First-principles data

r²SCAN+rVV10 gives C8H12Cl2CuN6 (P21/c, #14) a mean Bader charge on copper atoms of 1.10 e, a mean Bader charge on carbon atoms of 0.63 e, a mean Bader charge on nitrogen atoms of -0.98 e, a mean Bader charge on hydrogen atoms of 0.09 e and a mean Bader charge on chlorine atoms of -0.67 e.